Compound  Space group  Case  Method  Calculated largest spacing between adjacent energy levels near the Fermi level [eV]  Calculated gap between the highest occupied and lowest unoccupied levels [eV]
Zn3CdSTe3  Pm, #6  bromine-for-tellurium substitution (Br_Te) (site 3 of 6), 1 in 12  HSE06 hybrid DFT  1.253  0.000